First-principles data

SnZnTeSe (R3m) by LDA -> E_f -0.37 eV/atom
Ba₂CdAs₂ (Cmc2₁, orthorhombic) by r2SCAN+rVV10 (remark: doubtful: it includes the strain energy of another functional's geometry) -> E_f -1.12 eV/atom
ordered Na₀.₇₅Li₀.₂₅NbO₃ (R3, rhombohedral) by rSCAN (remark: doubtful: it includes the strain energy of another functional's geometry) -> E_f -2.81 eV/atom
Ba₄Cl₅F₃ (Pm, monoclinic) by r2SCAN+rVV10 -> E_f -3.45 eV/atom